DFT results

| compound | space group | case | method | energy of the lowest unoccupied d state above the CBM (G0W0 from r2SCAN) [eV] |
|---|---|---|---|---|
| orthorhombic MoAlO4 | Cmmm | start: r²SCAN | spin-polarised G0W0 from r²SCAN | 0.00 |